DFT results

Q: What does HSE06+D3 give for a sheet of SnZrBr6 (C2/m) (2 layers)?
A: The VBM depth below vacuum is 6.79 eV.

Q: What does HSE12 give for a (110) slab of cesium beryllium chloride CsBeCl$_3$ (#12) (7.0 Å thick film)?
A: The VBM depth below vacuum is 7.62 eV.

Task: estimate the r²SCAN result for a (010)-oriented Al$_2$AsGaP$_2$ surface (#44) (3.9 Å thick film).
Answer: VBM depth below vacuum 5.90 eV

Task: estimate the vdW-DF3-opt2 result for the (001) surface of GaAlCl4 (P21/c) (14.1 Å film).
Answer: VBM depth below vacuum 7.32 eV

Q: What does r²SCAN give for a (010)-oriented Al$_2$As$_2$GaP surface (#44) (5.9 Å thick film)?
A: The VBM depth below vacuum is 5.62 eV.

Task: estimate the HSE06 result for a (001) film of Br$_2$Pb$_3$S$_2$ (thickness: approx. 8 Å, indexing: ordered cell, substitution: I for outermost Br).
Answer: VBM depth below vacuum 5.80 eV

Measurements on CuInS2 (I-42d) find an ionisation energy of 5.05 eV.
Task: estimate the PBEsol result for a (100)-oriented copper indium disulfide surface (#62) (19.2 Å thick film).
Answer: VBM depth below vacuum 5.65 eV

Q: What does r²SCAN give for a (100)-oriented uranium(V,VI) oxide surface (#65) (6.9 Å thick film)?
A: The VBM depth below vacuum is 5.58 eV.

Task: estimate the HSE06 result for a (010)-oriented AsIn$_3$NSb surface (#8) (8.2 Å thick film).
Answer: VBM depth below vacuum 5.26 eV

Task: estimate the r²SCAN+D3(BJ) result for a sheet of RhBr3 (C2/m) (1 layer).
Answer: VBM depth below vacuum 6.44 eV

Task: estimate the r²SCAN+rVV10 result for a (010)-oriented Cd$_3$Mg$_2$Se$_2$Te$_3$ surface (#44) (8.9 Å thick film).
Answer: VBM depth below vacuum 5.84 eV

Task: estimate the SOGGA result for a (11-20)-oriented Mg$_2$Se$_4$TeZn$_3$ surface (#160) (6.2 Å thick film).
Answer: VBM depth below vacuum 5.65 eV

Q: What does LDA give for a (11-20)-oriented Cd$_2$S$_2$TeZn surface (#156) (10.4 Å thick film)?
A: The VBM depth below vacuum is 5.30 eV.

Q: What does HSE06 give for a neutral S vacancy (V$_{S}$) (next to 1 Ti and 2 Zr) in a sheet of zirconium titanium sulfide Zr$_2$TiS$_6$ (supercell size: 27 atoms)?
A: The VBM depth below vacuum is 5.51 eV.

Q: What does r²SCAN+D3(BJ)-ATM give for a (100)-oriented Cu$_2$Ge$_3$O$_8$ surface (#12) (9.6 Å thick film) (remark: not the ground state)?
A: The VBM depth below vacuum is 6.26 eV.

Q: What does PBEsol give for the (100) surface of NaFeF3 (Pnma) (5.7 Å film)?
A: The VBM depth below vacuum is 3.69 eV.

Q: What does r²SCAN+rVV10 give for a sheet of SSeSn$_2$ (#26) (4 layers thick) (remark: doubtful)?
A: The VBM depth below vacuum is 4.61 eV.

Q: What does r²SCAN give for a (010)-oriented Ge$_2$SeSnTe$_2$ surface (#8) (8.3 Å thick film)?
A: The VBM depth below vacuum is 4.58 eV.

Q: What does HSE06 give for a (100) film of strontium indium aluminum telluride SrInAlTe$_4$ (thickness: approx. 12 Å, indexing: ordered cell, substitution: S for outermost Te)?
A: The VBM depth below vacuum is 5.83 eV.

Q: What does r²SCAN give for a sheet of mercury platinum chloride HgPtCl$_6$ (#12) (3 layers thick)?
A: The VBM depth below vacuum is 6.93 eV.

Q: What does PBEsol give for a (010) film of mercury gallium selenide HgGa$_2$Se$_2$ (film thickness ca. 9 Å, Miller–Bravais indices {11-20} in the hexagonal parent, S substitution at the outermost Se positions)?
A: The VBM depth below vacuum is 5.12 eV.

Task: estimate the LDA result for a (010)-oriented dicesium selenide surface (#43) (14.4 Å thick film).
Answer: VBM depth below vacuum 2.86 eV

Task: estimate the PBEsol result for a (010)-oriented Al$_5$As$_2$Sb$_3$ surface (#8) (8.4 Å thick film).
Answer: VBM depth below vacuum 5.05 eV

Q: What does PBEsol give for a (11-20)-oriented Al$_3$As$_2$GaP$_2$ surface (#156) (9.8 Å thick film)?
A: The VBM depth below vacuum is 5.46 eV.

Q: What does LDA give for a (0001) slab of silver tin chloride AgSnCl$_3$ (#148) (12.0 Å thick film)?
A: The VBM depth below vacuum is 6.86 eV.

Task: estimate the r²SCAN+D4 result for a sheet of GaInSSe (#8) (1-layer) (remark: doubtful).
Answer: VBM depth below vacuum 5.72 eV

Q: What does HSEsol give for a (110) film of barium palladium sulfide BaPdS$_2$ (around 11 angstroms thick, outermost barium swapped out for lead)?
A: The VBM depth below vacuum is 5.53 eV.

Task: estimate the r²SCAN result for a (010)-oriented Cd$_3$Mg$_2$STe$_4$ surface (#8) (6.7 Å thick film).
Answer: VBM depth below vacuum 5.75 eV

Task: estimate the PBEsol result for a sheet of MgSn4ZnO6 (remark: doubtful).
Answer: VBM depth below vacuum 5.07 eV

Q: What does r²SCAN give for the (11-20) surface of SrCrF6 (R-3m) (3.6 Å film)?
A: The VBM depth below vacuum is 7.87 eV.

Task: estimate the PBEsol result for a (11-20) slab of magnesium cadmium mercury telluride MgCd$_2$Hg$_2$Te$_5$ (#160) (9.2 Å thick film).
Answer: VBM depth below vacuum 5.21 eV

Q: What does r²SCAN+rVV10 give for a (010)-oriented BaBrHO surface (#62) (10.8 Å thick film)?
A: The VBM depth below vacuum is 5.58 eV.